Calculations on LaBi3 [Pm-3m] with r²SCAN+rVV10 yield a lightness (L*) of 86, a color coordinate a* of 3, a colour coordinate b* of 3 and a C* value in CIELAB color space of 4.
Calculations on Nd2Cu2Cd [P4/mbm] with r2SCAN meta-GGA yield a n(Nd 5d) per atom summed over filled states of 2.6, an occupied Nd 5d band centre relative to E_F of -1.93 eV, a n(Cu 3d) per atom summed over filled states of 9.7, an occupied Cu 3d band centre relative to E_F of -3.34 eV, a n(Cd 4d) per atom summed over filled states of 9.9 and an occupied Cd 4d band centre relative to E_F of -8.83 eV.
Calculations on tetragonal In3Pt4Y2Ge [P-4m2] with r2SCAN meta-GGA yield a K_0 of 119 GPa.
With r2SCAN meta-GGA, we obtain for rhombohedral SnPd4MgSc2 [R-3m] a stiffness matrix element C11 of 196 GPa, a stiffness matrix element C12 of 92.2 GPa, a stiffness matrix element C13 of 85.7 GPa, a stiffness matrix element C33 of 200 GPa, a stiffness matrix element C44 of 36.0 GPa and a stiffness matrix element C14 of -17.8 GPa.
With r2SCAN meta-GGA, we obtain for orthorhombic ZnV3N [Cmcm] a stiffness matrix element C44 of 57.9 GPa, a stiffness matrix element C55 of 99.5 GPa and a stiffness matrix element C66 of 139 GPa.
With r2SCAN meta-GGA, we obtain for tetragonal GaRu4Sc3 [P4/mmm] (remark: metallic, and in good metals electrons carry most of the heat) a Pugh's ratio B/G of 2.38, a longitudinal sound velocity of 5.60 km/s, a transverse speed of sound of 2.91 km/s, an average elastic wave velocity v_m of 3.25 km/s, a T_D of 388 K and a κ_ph,min of 1.0 W/mK.
With r2SCAN meta-GGA, we obtain for orthorhombic CuPtLa2Ge4 [Amm2] a formation energy per atom of -0.8 eV per atom.
With r2SCAN meta-GGA, we obtain for orthorhombic Al5Ag3Ba [Cmcm] a minimum silver–aluminum bond distance d_min of 2.57 Å and a minimum barium–silver bond distance d_min of 3.55 Å.
With HSE06 hybrid DFT, we obtain for tetragonal PuAg2LaO2Te2 [P4mm] a calculated smallest direct band-gap energy E_g,dir of 2.19 eV.
With r2SCAN meta-GGA, we obtain for cubic AlLa4Ge [F-43m] a g(E_F) of 0.91 per eV per atom.
With r²SCAN+rVV10, we obtain for monoclinic ordered Mg0.5Cd0.5Se [Pc] an energy above hull (E_hull) of 67 meV/atom, an atomisation energy per atom of 3.17 eV per atom and a ρ of 4.71 g/cm3.
Calculations on rhombohedral Cr2GaCoO6 [R3] with r²SCAN+U yield a normalized volume derivative of the magnetic moment, (V/M)(dM/dV) of 1.08 and a B of 227 GPa.
Calculations on tetragonal FeMnTi2 [P4/mmm] with r2SCAN meta-GGA yield an ε_2 at 0.5 eV excluding the intraband (Drude) term of 62, an ε_2 at 0.75 eV excluding the intraband (Drude) term of 29, an ε_2 at 1 eV excluding the intraband (Drude) term of 29, an ε_2 at 1.25 eV excluding the intraband (Drude) term of 22, an ε_2 at 1.5 eV excluding the intraband (Drude) term of 17 and an ε_2 at 2 eV excluding the intraband (Drude) term of 16.
With r2SCAN meta-GGA, we obtain for YScRh [P-62m] an ε_2 at 3 eV excluding the intraband (Drude) term of 12 and an ε_2 at 5 eV excluding the intraband (Drude) term of 6.8.
With r²SCAN+rVV10, we obtain for BaPdAs [I41md] a mean imaginary dielectric constant ε₂ due to interband transitions at wavelengths of 800 to 2500 nm of 16.
Calculations on triclinic C16H12Cl3NO3 [P-1] with r²SCAN + SOC yield a valence-band spin splitting of 0.00 meV, a valence-band spin-splitting constant of 0.00 eV Å, a conduction-band spin splitting Δ_c of 0.00 meV and a conduction band spin splitting parameter α_c of 0.00 eV Å.